r2SCAN+rVV10 gives Ba3TiS5 (space group I4/mcm) (at 300 K) a median MFP of heat-carrying phonons of 7.3 nm, a median speed of heat-carrying phonons of 2.0 km/s and a median lifetime of heat-carrying phonons of 3.2 ps.